Calculations on a Pd substitutional on Si in beta-silicon nitride (charge +1, spin 1/2, about Cs symmetry, nucleus: Pd with 4 N at 1.83 to 1.98 Å, part of the defect and with the most spin) with PBEsol on HSE06 geometries (remark: transition-metal guests' couplings missed their lab check; the orbital term is left out, and may be large) yield an axial ¹⁰⁵Pd hyperfine coupling b (A∥ = a + 2b) of 13.4 MHz. Calculations on Pd on Hf's site in monoclinic HfO2 (P21/c) (charge +2, spin 1, about C1 symmetry, nucleus: Pd with 6 O at 1.94 to 2.10 Å, part of the defect, 2.0 Å from the atom with the most spin) with HSE06 hybrid DFT (remark: transition-metal guests' couplings missed their lab check; the orbital term is left out, and may be large) yield an axial ¹⁰⁵Pd hyperfine coupling b (A∥ = a + 2b) of 1.95 MHz. Calculations on a Pd substitutional on Ga in cubic gallium phosphide (charge 0, spin 3/2, about Td symmetry, nucleus: Pd with 4 P at 2.36 Å, part of the defect and with the most spin) with DD-PBE0 on HSE06 geometries (remark: transition-metal guests' couplings missed their lab check; the ground state is unsure; the orbital term is left out, and may be large) yield an axial ¹⁰⁵Pd hyperfine coupling b (A∥ = a + 2b) of 0.00 MHz.